DFT results

| Crystal | Space group | Case | Method | Remark | Result | expt. |
|---|---|---|---|---|---|---|
| A15 Nb3Ir | - | point defect Lu_Ir, dopant: Lu, 12.5% | r2SCAN+D3(BJ)-ATM+SOC | - | density of states within about 0.4 eV of the Fermi energy 0.749 states/eV per atom | - |
| BiSb3Te6 (010) surface | P21/m, No. 11 | 4.3 Å thick | r²SCAN | doubtful: it includes the strain energy of another functional's geometry | surface formation energy 0.2 J m⁻² | - |
| Ca3Pt4Ga2 | C2/m | (110) surface, 7.8 Å film | vdW-DF-cx | doubtful | density of states within about 0.2 eV of the Fermi energy 0.439 states/eV per atom | - |
| magnesium silver indium sulfide Mg2AgInS4 | I-42m, No. 121 | - | rMS-RPBEl | - | formation energy per atom -0.9 eV per atom | - |
| Ag-Cu compound Ag2Cu7 | R-3, No. 148 | point defect Au_Cu (next to 6 Ag and 6 Cu), 1/28 substitution | r2SCAN+SOC | - | density of states within about 0.4 eV of the Fermi energy 0.285 states/eV per atom | - |
| La-Sc-Rh compound LaSc5Rh4 | P4/mmm, No. 123 | (110) surface plane, 9.1 Å thick | r²SCAN | - | average nearest-neighbor distance 2.713 Å; slab thickness d between the centres of the outermost atoms 7.213 Å; minimum interatomic distance 2.591 Å | - |
| sodium platinum sulfide Na2PtS2 | Immm, No. 71 | (010) surface plane, 16.5 Å thick | HSE | - | calculated Eg^dir 1.658 eV | - |
| Mg-Ta-Ru-Ir compound MgTaRuIr | F-43m, No. 216 | - | PET-OMAD-S (machine-learned potential) | without LO-TO splitting | highest phonon wavenumber at q = 0 (without LO–TO splitting) 330 cm⁻¹ | - |
| Pd6CuZn2 | Fmmm | - | SOGGA | - | calculated Eg 0.0 eV | - |
| Cd3Zn2SeTe2S2 | Pm | - | Stillinger-Weber (force field) | - | Hill-averaged shear modulus GH 29.95 GPa; E_VRH 77.42 GPa; highest zone-center phonon frequency of the computed cell 407.7 cm⁻¹; enthalpy of mixing ΔH_mix from the R3m end members Cd3Zn2SeTe4 and Cd3Zn2SeS4 23.34 meV atom⁻¹; ν (Hill average) 0.292; polycrystalline longitudinal sound velocity 4.353 km/s | - |
| akimotoite (MgSiO3) | R-3, No. 148 | point defect Ir_Si, 1/14 substitution | r2SCAN-L | - | calculated maximum gap around the Fermi energy 3.479 eV; calculated ε(lowest unoccupied) − ε(highest occupied) 0.000 eV | undoped MgSiO3 (enstatite, Pbca): band gap 8.8 eV (300 K, normal-incidence specular reflectance) |
| Ti-Cu-Al compound TiCuAl6 | Cmmm, No. 65 | neutral point defect Cu_Ti, 32-atom simulation cell, with respect to the elemental phases | HSE | doubtful: it includes the strain energy of another functional's geometry | energy of formation 1.9 eV | - |